Computed values

## gas-phase dissociative electron attachment e⁻ + dmbd → CH3C(CH2)C(CH2)2 + H⁻, parent molecule: 2,3-dimethyl-1,3-butadiene
PBE0-D3(BJ)//ωB97X-D3(BJ) results
remark: not checked against measurements
thermodynamic threshold energy at 0 K: 3.10 eV